gaseous IrH(CO)⁺, doublet, cation of: carbonylhydridoiridium
functional: ωB97X-D3(BJ)
zero-point energy: 0.430 eV

BPSG dielectric containing three boron and two phosphorus atoms per 14 silicon atoms (represented by Si28B6P4O75), reaction P=O + HF → P(F)-OH of one molecule with one P=O bond, at one representative 1.45 Å bond, attacked P with P–O bond lengths of 1.45, 1.54, 1.57 and 1.60 Å, double-bonded O bound to 1 P
functional: r2SCAN on r2SCAN+rVV10 geometries
remark: not checked against measurements; the glass is a bond-switching model
energy of the pre-reaction complex relative to the gas-phase molecule and the bare glass: -0.13 eV

perovskite (SrTiO3)_4 cell with 1 O missing and In occupying 2 of the Ti positions, lowest-energy configuration found, zero stress, space group Cm, pseudocubic axes with a ≤ b ≤ c
functional: DFT (LDA)
remark: the same calculation in PBEsol on the r2SCAN+rVV10 structure missed its lab check
optical relative permittivity parallel to a: 4.61
b-axis optical permittivity: 4.68
high-frequency dielectric constant along c: 4.45

CH3N(CH2)CH2 adsorbate on Ni(111)
functional: optB88-vdW//rev-vdW-DF2
remark: the same calculation in rev-vdW-DF2 missed its lab check
E_form (ref. CH4(g), NH3(g), H2(g)): 2.54 eV

amorphous In-Ga-Zn oxide (In:Ga:Zn = 1:1:4), random atom, defect-free
functional: LAK ΔSCF on r2SCAN geometries
remark: not checked against measurements; a learned potential made the glass
chemical shift of the O 1s binding energy with respect to its average in the defect-free film, averaged over the 6 O atoms bound to 1 Ga and 2 Zn: -0.09 eV
chemical shift of the O 1s binding energy with respect to its average in the defect-free film, averaged over the 4 O atoms bound to 1 Ga and 3 Zn: 0.11 eV
mean shift in O 1s core-electron binding energy (ΔCEBE) across the 4 sites whose first coordination shell is 1 In, 1 Ga and 1 Zn, measured from the O average in the defect-free film: -0.09 eV
chemical shift of the O 1s binding energy with respect to its average in the defect-free film, averaged over the 4 O atoms bound to 1 In and 3 Zn: -0.03 eV
mean shift in O 1s core-electron binding energy (ΔCEBE) across the 4 sites whose first coordination shell is 4 Zn, measured from the O average in the defect-free film: -0.25 eV
mean Zn 2p core-level binding-energy shift over 8 sites (relative to the Zn mean in the defect-free film): 0.03 eV

zincblende BN, Cu interstitial, N_defect = 1e20 cm^-3, charge state -1, free-carrier scattering omitted
functional: HSE06 (partly with r2SCAN force constants) + T-matrix and Boltzmann transport
remark: the same calculation in r2SCAN missed its lab check on dopants that give free carriers; the defect's scattering is probably a little low; from a small supercell, whose images affect the defect strongly
average rate of phonon scattering by defects at 3 THz: 1.5 ns⁻¹
average rate of phonon scattering by defects at 4 THz: 9.2 ns⁻¹
average rate of phonon scattering by defects at 6 THz: 380 ns⁻¹
average rate of phonon scattering by defects at 8 THz: 200 ns⁻¹
average rate of phonon scattering by defects at 12 THz: 210 ns⁻¹
average rate of phonon scattering by defects at 16 THz: 190 ns⁻¹

gas-phase reaction Al(CH2CHCH2)(N(CH3)2)2 → Al(CH2CHCH)(N(CH3)2) + HN(CH3)2
functional: ωB97M(2)//PBE0-D3(BJ)
remark: not checked against measurements
heat of reaction, ΔH, at 298 K: 162.5 kJ mol⁻¹

m-HfO2, N–H complex (N_O–H_i), 3-coordinate O site, mean O–Hf bond length 2.08 Å, spin-only moments 1 μB (charge +1) and 0 μB (charge 0)
functional: DFT (r2SCAN)
remark: one charge is never the lowest (negative U); from an extrapolated curve; such barriers missed their lab check, and real ones can be far lower
Marcus barrier for electron capture in charge state +1: 2.06 eV

gaseous TiF4(PH3)
functional: PBE0-D3(BJ)
shortest Ti-F distance, centre to ligand: 1.748 Å
longest Ti-F bond length, centre to ligand: 1.758 Å
central-atom-to-ligand Ti-P distance: 2.892 Å
IAO charge on the central Ti: 1.72 e
atoms-in-molecules (AIM) charge of the central Ti atom: 2.46 e

[MoF(OH)3(H2O)2]- in aqueous media, octahedrally coordinated, quartet spin state
functional: ωB97M-V/SMD//B3LYP-D4 with 12 explicit outer waters
total IAO charge on the outer water molecules: -0.39 e

amorphous In-Ga-Zn oxide (In:Ga:Zn = 1:2:1), O atom (bonded to 2 In, 1 Ga and 1 Zn; 3.42 Å from the defect) at an O vacancy holding one H (charge +1; as H on metal; the missing O was bonded to 2 In and 1 Ga; nearest metals In at 2.0 Å, In at 2.1 Å, Ga at 3.0 Å, In at 3.3 Å and Zn at 3.3 Å)
functional: DFT (r2SCAN)
remark: such values missed their lab check; a learned potential made the glass
C_Q(¹⁷O): 2.62 MHz
EFG tensor asymmetry: 0.63

3-atom gold cluster supported on the bare (10-10) surface of wurtzite ZnO, most stable configuration found, no reaction with the surface
functional: r2SCAN+rVV10
remark: this method missed its lab check; the flat form isn't level
Eb/n relative to isolated adatoms (positive = attractive): 0.76 eV
dissociation energy for loss of one atom as an isolated adatom: 0.52 eV
energy per atom above the bulk-metal reference: 1.29 eV
average binding energy per atom of the supported cluster, free-atom reference (positive = bound): 2.53 eV

HCl adsorbed on Ru/Si-terminated CsCl-type RuSi(110)
functional: rev-vdW-DF2
change in zero-point energy upon adsorption: 0.03 eV
Bader net charge Q_ads: 0.03 e
adsorbate-induced work function change, one adsorbate per 0.97 nm²: -0.38 eV
largest harmonic frequency of the adsorbed species: 2640 cm^-1

polar o-phase (Pca21) ZrO2 (001) film with 6 layers of metal ions and vacuum on both sides, polar axis along c, 1×2 supercell, 1 O²⁻ transferred from the negative to the positive surface per 53 Å²
functional: r2SCAN on r2SCAN+rVV10 geometries
remark: not checked against measurements; rough, as the bare film leaves this phase
reaction energy per pair of charges placed on the surfaces, relative to the clean slab (negative if favourable): 1.860 eV

AlN(10-10), with one NH2 on each top Al and one H on each top N, band of the Al-N stretch of NH2 bonded to Al (mixed with the motion of the slab's own bonds; one mode per cell) at the reacting site after the step N-H* + HfCl4 → N-HfCl3* + HCl, 0.9 nm² cell
functional: HSE06-D3(BJ)
remark: not checked against measurements; the product may have lower forms
absolute IR intensity A per cell (E-field perpendicular to the surface): 23 km/mol

cubic AsB (space group F-43m), interstitial F (F_i) diffusion, path: the lowest for long-range travel, charge -1
functional: DFT (r2SCAN)
remark: not checked against measurements
migration barrier: 0.84 eV